Formula  Symmetry  Functional  Occupation n_4d per Ag atom  VBM-referenced center of mass of the occupied Ag 4d partial DOS [eV]  Occupation n_3d per V atom  VBM-referenced center of mass of the occupied V 3d partial DOS [eV]  Occupation n_2p per F atom  VBM-referenced center of mass of the occupied F 2p partial DOS [eV]
Ag3VF8  C222  r2SCAN  9.8  -1.66  2.7  -6.01  5.6  -4.90